{"formula": "hydroxylated (101) face of α-cristobalite SiO2 with 4.9 OH nm⁻² present as single silanols", "case": "band of the Si-O stretch of OH bonded to Si (mixed with the bend of OH bonded to Si; the lower in wavenumber of 2 such; 2 modes per cell) at the reacting site after the step O-SiH2I* + H2O → O-SiH2(OH)* + HI (earlier: SiH2I2 binds at O-H and loses I as HI), simulation cell of 1.6 nm²", "xc": "r2SCAN+rVV10", "remark": "not checked against measurements; the product may have lower forms", "surface-normal component of the infrared intensity per cell [km/mol]": 77}